Crystal	Space group	Case	Method	Remark	Result
Bi2InSbTe6	Imm2	(010) surface, 12.7 Å film	HSE06	doubtful: the cells may differ in a second way, such as a distortion that only some of them made, so their differences needn't come from the stated change	work function 4.4 eV
Sn₆SiO₈	I4̄m2	Zr substitutional on Sn, 1 out of 12	r²SCAN	-	lattice constant c 11.38 Å; mean distance from the doped site to its 2 nearest neighbours 1.931 Å; change in volume per atom 3.047 %
NbRh₃Co₃Al	Amm2	-	HSE06	-	density of states within about 0.4 eV of the Fermi level 0.477 states/eV per atom
Ag₃ZnIn₃	P6₃/mmc	(0001) surface, t_film = 4.5 Å	r²SCAN	-	surface energy 0.7 J/m²
In2Ga3AlP6	Pm	Pb substituting for Ga (site 2 of 3), 1 in 6	HSE06	-	calculated gap between filled and empty levels 0.000 eV
ordered Co₂Si₀.₇₅Ge₀.₂₅	Pm	-	PBEsol	-	net moment 0.2 μB per atom
Ti₂N₂O	P1	neutral O-site vacancy (site 1 of 3), 30-atom cell, μi = μi(pure element)	MACE-MPA-0+D3(BJ) (machine-learned potential)	-	defect formation energy 4.0 eV
GaAlBAs₃	Cm	-	HLE17	-	mean electron mass 0.28 electron masses
Be3Zn2CdSe3Te3	P31m	-	MS1	-	energy of formation -0.6 eV per atom
K₂PbZrSe₄	P2/m	neutral native Se interstitial, 32 atoms per supercell	CAM-B3LYP	-	calculated widest gap near the Fermi level 4.182 eV; calculated gap between filled and empty levels 4.182 eV
VSe₂	P6̄m2	atomically thin sheet, 1-layer	r2SCAN+D3(BJ)	-	cleavage energy 0.4 J/m²
Mg₂Ga₄SnGeN₈	Amm2	-	r²SCAN	-	calculated band gap 1.1 eV
Au4In3Sn3Sb2	Cm	neutral Sb-on-Au antisite (next to 5 In and 3 Sb), 36-atom cell, from the pure elements	HSE06	doubtful: it includes the strain energy of another functional's geometry	defect formation energy 1.4 eV
Cs₂VF₄	I4/mmm	(001) surface, t_film = 7.3 Å	HSE06	not the ground state	largest spin moment on one atom 2.433 μB
MgZrSb₂	P3̄m1	(101̄0) surface, t_film = 10.6 Å	r²SCAN	-	work function 4.8 eV
Al₄Zr₂C₅	C2/m	S substitutional on C (next to 6 Zr), 1 out of 15	HSE06	-	density of states within about 0.4 eV of the Fermi level 0.091 states/eV per atom
Pd₈Al	I4/mmm	-	r²SCAN	-	volume 15 Å³ per atom
TaIr	Pmma	Cu substituting for Ta (site 2 of 2), 1 in 12	SG4	-	density of states within about 0.4 eV of the Fermi level 0.709 states/eV per atom
Rh₃Ni	Pmmm	(110) surface, t_film = 8.6 Å	PBEsol	-	work function 5.3 eV
MgAl₂GeO₆	C2/c	(010) surface, t_film = 10.2 Å	PBEsol	-	ionization potential 6.0 eV
PbCdBr₂I₂	C2/m	atomically thin sheet, layer count 4	rVV10	-	ionization potential 6.5 eV
Ba2SnBi2	P4/mbm	neutral Ba vacancy, 30-atom cell, from the pure elements	r2SCAN+SOC	doubtful: it includes the strain energy of another functional's geometry	defect formation energy 2.6 eV
ScHfTaO6	P42nm	(100) surface, 4.8 Å film	HSEsol	-	electron affinity 3.3 eV
NbIrNi₄	F4̄3m	neutral Ni-site vacancy, 24 atoms per supercell	r²SCAN	-	density of states within about 0.4 eV of the Fermi level 0.914 states/eV per atom; spin polarisation near the Fermi level -26.06 %; largest spin moment on one atom 0.477 μB